A two-dimensional structure of Sb4S3SeTe2 was studied in PBE+D3(BJ) (remark: doubtful), where its ionisation energy equals 5.09 eV.

A two-dimensional structure of Ge2SeTe (+1% biaxial strain in its plane) was studied in r²SCAN+rVV10, where its ionisation energy equals 4.48 eV.

A two-dimensional structure of gold bromide (AuBr) (+1% biaxial strain in its plane) was studied in PBE0@PBE, where its ionisation energy equals 6.40 eV.

A two-dimensional structure of As2Se3 (+2.4% biaxial strain in its plane) was studied in r2SCAN (remark: doubtful: it relaxed to a cell whose proportions differ from the given one's by over 8%), where its ionisation energy equals 5.87 eV.

A two-dimensional structure of tungsten telluride (WTe2) was studied in PBEsol, where its ionisation energy equals 4.77 eV.

A two-dimensional structure of TlGaSSe was studied in PBE (remark: doubtful), where its ionisation energy equals 5.25 eV.

A two-dimensional structure of tungsten molybdenum telluride (WMoTe4) was studied in PBEsol, where its ionisation energy equals 4.85 eV.

Within HSE06, a two-dimensional structure of hafnium zirconium tin selenide (HfZrSn2Se8) is found to have an ionisation energy of 6.40 eV.

Within r2SCAN, a sheet of SnSe2 is found to have an ionisation energy of 6.37 eV.

Within PBEsol, a two-dimensional structure of tin sulfide (SnS2) (+2% uniaxial strain along a shortest lattice vector) is found to have an ionisation energy of 6.77 eV.

Within PBE, a sheet of W2Se3S (+2% biaxial strain in its plane) is found to have an ionisation energy of 5.30 eV.

Within PBEsol, a two-dimensional structure of indium gallium sulfide (InGaS2) (on the lattice of InGaSe2) (remark: doubtful) is found to have an ionisation energy of 6.20 eV.